Computed values

At the DFT (LDA) level, O4 Sr1 Y2 (Fd$\bar{3}$m, cubic) shows a formation energy from the elements of -3.7 eV atom⁻¹. At the MS-B86bl level, Ga1 Si2 Y1 (P4/mmm, tetragonal) (remark: doubtful) shows a ⟨v$_F$⟩ of 7.662 10⁵ m/s. At the DFT-HSE06 level, As3 Cd1 Mg1 Sb1 Sn2 (Cm, monoclinic) (remark: doubtful: it includes the strain energy of another functional's geometry) shows a formation energy from the elements of -0.2 eV atom⁻¹. At the DFT-PBEsol level, K4H2O2BrCl (Pm) shows a lowest zone-center optical phonon frequency (negative if imaginary) of 51.42 1/cm, a mean clamped-ion dielectric constant of 2.502 and a mean long-wavelength refractive index of 1.582. At the MGGAC level, SnPtSe4 (Imma) shows a reciprocal of the direction-averaged inverse hole effective mass of 0.609 m_e. According to DFT-HSE06, Cu1 Ga1 Nb4 (I422, tetragonal) has a density of electronic states g(E) within roughly 0.2 eV on either side of the Fermi level of 0.586 states/eV per atom, a Voigt–Reuss–Hill shear modulus of 99.23 GPa, a Young's modulus (Voigt–Reuss–Hill average) of 252.7 GPa, a stiffness matrix element C11 of 278.0 GPa, a stiffness matrix element C12 of 150.6 GPa and a stiffness matrix element C13 of 122.7 GPa. At the DFT-PBEsol level, LaTeF (P63/mmc) (remark: doubtful) shows an ε$_s$ of 20. According to DFT-PBEsol, cubic GaSb (-2% biaxial strain in the (001) plane) has a volume of 28 A^3/atom. At the DFT-r2SCAN level, SrMgSe4 (I222) shows a theoretical density of 4.545 g/cm^3, an average nearest-neighbor distance ⟨d$_{NN}$⟩ of 2.570 Å, a lattice parameter along the a axis of 5.448 Å, a b lattice parameter of 7.169 Å, a lattice parameter c of 8.005 Å and a mean first-shell distance at the Se site of 2.413 Å. According to DFT-r2SCAN, L12 TaIr3 (Pm-3m) has a lowest zone-center optical phonon frequency (negative if imaginary) of 125.6 1/cm. According to SevenNet-l3i5+D3(BJ) (machine-learned potential), Cl4 Pb1 (I$\bar{4}$2m, tetragonal) (remark: without LO-TO splitting) has an ω$_{max}$(Γ) of 331 1/cm. According to PET-OMat-S+D3(BJ) (machine-learned potential), Sc2GeSe4 (R-3m) has a bulk elastic modulus of 33 GPa.